Simulation summary

formula, symmetry, case, theory, remark, upper cutoff frequency for 50% of the cumulative phonon thermal conductivity [THz], phonon mean free path ℓ at which the normalised accumulated κ is 50% [nm]
3C-SiC, "F-43m, #216", "substitutional Pd impurity at the C site (Pd_C), BTE-RTA, T = 300 K, q = +2, n_def = 1e20 cm⁻³, carrier-phonon scattering not included", PBEsol (partly with r2SCAN force constants) + T-matrix and Boltzmann transport, "the same calculation in r2SCAN missed its lab check on dopants that give free carriers; the defect's scattering is probably a little low; may not be converged in the phonon mesh; from a small supercell, whose images affect the defect strongly", 4.8, 260